{"formula": "3C-SiC(001)-2×1 with H on all other surface sites", "case": "reaction BH3(g) → BH2* + H* (dissociative adsorption) at the two atoms of one dimer (bare Si and bare Si), 1.52 nm² supercell", "xc": "r2SCAN+rVV10", "B-Si distance at the transition state (a bond that the reaction forms) [Å]": 2.02, "H-Si distance at the transition state (a bond that the reaction forms) [Å]": 2.53, "B-H distance at the transition state (a bond that the reaction breaks) [Å]": 1.25, "lower bound on the transition state's imaginary frequency [cm-1]": 247}